Computed values

HSE06+D3(BJ) predicts that Ga2SeS (R3m) (-0.5% uniaxial strain along [1-100]) has a calculated band gap of 1.84 eV.
PET-MAD-S 1.6 (machine-learned potential) gives ordered Ga0.2Al0.8As (I-4, no. 82) a volume of 22.9 Å³/atom.
SevenNet-0 (machine-learned potential) predicts that Mn2Fe2HfZrSi4 (C222, no. 21) ([010], [001] shear strain component = +5.4%) (remark: doubtful: it relaxed to a cell whose proportions differ from the given one's by over 8%) has a lowest optical phonon at the zone centre (negative if imaginary) of 61.41 cm⁻¹.
optPBE-vdW gives MgPtCuSn (F-43m, no. 216) a density of states within about 0.2 eV of the Fermi level of 0.283 states/eV per atom, a mean Fermi velocity of 9.767 10⁵ m/s, an elastic constant C11 of 99.17 GPa, an elastic constant C12 of 100.6 GPa and an elastic constant C44 of 47.76 GPa.
r2SCAN gives NaLaScNbO6 (R3, no. 146) a calculated band gap of 4.39 eV.
r2SCAN predicts that RuGe2 (C2/m, no. 12) (under uniaxial strain of +0.5% in the [100] direction) has a volume of 15.6 Å³/atom.
PBEsol predicts that Y3Sc3RhSi2 (P-62m, no. 189) has a volume of 21.8 Å³/atom.
PBEsol predicts that B2NP (P-4m2) (+1% biaxial strain in the (001) plane) has a lowest optical phonon at the zone centre (negative if imaginary) of 400.2 cm⁻¹, a mean lattice thermal conductivity at 300 K of 94.34 W/(m K), a lattice thermal conductivity across the c axis at 300 K of 95.10 W/(m K), a lattice thermal conductivity along the c axis at 300 K of 92.82 W/(m K) and a mean lattice thermal conductivity at 300 K with a single isotope of each element of 99.61 W/(m K).